Simulation summary

Compound	Case	Method	Remark	Base-10 logarithm of the oxidized-Cu-to-SiO2 uptake rate ratio at 250 °C	Base-10 logarithm of the oxidized-Cu-to-SiO2 uptake rate ratio at 400 °C	Base-10 logarithm of the oxidized-Cu-to-SiO2 uptake rate ratio at 550 °C
Cu2O(100) with 5.6 bridging OH per nm² (a model of copper's native oxide) versus amorphous SiO2 with 4.1 OH per nm²	initial uptake of MoCl5 after the inhibitor butanethiol (100 Pa; a layer with a one-molecule gap in each cell wherever it stays), precursor at 10 Pa	transition-state theory on optB88-vdW//r2SCAN+rVV10 (no better than guessing on published processes)	r2SCAN+rVV10 missed its lab check on sticking probabilities; first steps on ideal surfaces, not a film's selectivity; one patch of a glass that a learned potential made; the slab has a lower form; this approach missed its lab check on selectivity; uptake on SiO2 may be too low; uptake on oxidised Cu may be too low	-3.9	-3.8	-3.3